First-principles data

compound  case  theory  remark  ¹⁷O quadrupolar coupling constant C_Q [MHz]
InGaZnO₄ (amorphous)  O atom (bonded to 1 In, 1 Ga and 1 Zn; 3.75 Å from the defect) at interstitial H (charge -1; as a hydroxyl; nearest metals Zn at 2.4 Å, Zn at 2.5 Å, Zn at 2.6 Å, In at 2.6 Å and Ga at 2.8 Å)  LAK on r2SCAN geometries  such values missed their lab check; a learned potential made the glass; it may ionize in a larger cell; metals trap two of the electrons, and in HSE06 such forms are almost never as stable as charge +1; the sign means little, as η is near 1  -4.78